First-principles data

## Cs2TeCl4Br2 in I4/mmm, #139
r2SCAN results
enthalpy of formation: -1.5 eV per atom

## Sr2Ca2SbBiO in I4mm, #107
PBEsol results
enthalpy of formation: -1.7 eV per atom

## Ti3In2 in R-3m, #166
r2SCAN results
enthalpy of formation: -0.2 eV per atom

## SbPS in P4/nmm, #129
rev-vdW-DF2 results
remark: doubtful: it includes the strain energy of another functional's geometry
enthalpy of formation: 0.0 eV per atom

## Rh4NiFe5 in P3m1
r2SCAN+rVV10 results
remark: doubtful: it includes the strain energy of another functional's geometry
enthalpy of formation: 0.0 eV per atom

## IrRu8 in I4/mmm, #139
SevenNet-l3i5 (machine-learned potential) results
enthalpy of formation: 0.1 eV per atom

## Co3Pt in P-6m2, #187
mBEEF results
remark: doubtful: it includes the strain energy of another functional's geometry
enthalpy of formation: -0.1 eV per atom

## Sc4As2PSe in P4/mmm
LDA results
enthalpy of formation: -1.6 eV per atom